Calculated properties

O-precovered W(110) (θ = 0.5 ML, threefold hollows, 2×1 structure), tricarbonyl(trimethylenemethane)ruthenium adsorbed, simulation cell cross-section 1.13 nm²
functional: r2SCAN+rVV10
remark: a bond of the adsorbed molecule is much longer than in the gas; a lower, reacted state exists
d(C_ads–W_surf), shortest: 2.18 Å
d(O_ads–W_surf), shortest: 2.10 Å
d(Ru_ads–W_surf), shortest: 3.07 Å
maximum C-O bond strain in the molecule on adsorption: 21 %
Bader charge of the adsorbate: -1.36 e